Calculated properties

Ti2GeSi3 (space group P4/mmm), lattice fixed to that of W2GeSi3 by optB88-vdW → mean density of states in a window of roughly ±0.4 eV centred on EF 0.880 states/eV per atom
Ba2Sr2InGa3Al4 (space group I4mm) by PBEsol+D3 → E_f -0.4 eV per atom
Ba2SeF2 (space group I4/mmm) by r²SCAN → softest optical mode frequency at q = 0 (negative if unstable) 75.31 cm-1, average κL at 300 K 3.866 W/(m·K), lattice thermal conductivity κ⊥ (normal to c) at 300 K 4.638 W/(m·K), phonon thermal conductivity along the c-axis at 300 K 2.322 W/(m·K), lattice thermal conductivity (κxx + κyy + κzz)/3 at 300 K with one isotope per element 3.905 W/(m·K)
Mo5Ge2Si3 (space group P4/mmm) by r²SCAN+rVV10 → E_f 0.0 eV per atom